Computed values

We ran r²SCAN+rVV10 on hexagonal InY2 (space group P63/mmc) and found that its width of the photon-energy range with indefinite permittivity is 0.00 eV, its CIE 1976 a,b chroma is 4, its color coordinate L* is 74, its a* (redness/greenness) is 2, its CIELAB b* is 3 and its lowest plasma energy E_p over electric-field directions is 0.83 eV.
When CrB-type YGe (space group Cmcm) is calculated with DFT (r2SCAN), the phonon-limited electrical resistivity at 300 K in the lowest-resistivity direction is 13.93 μΩ cm.
When monoclinic AcSeBr (space group P21/c) is calculated with r²SCAN+rVV10, the theoretical density is 6.05 g cm⁻³ and the cohesive energy per atom is 5.03 eV per atom.
When the (001) tetragonal Mn2BaP2 surface (space group I4/mmm) is calculated with DFT (r2SCAN) (remark: may be polar), the surface formation energy is 1.31 J m⁻².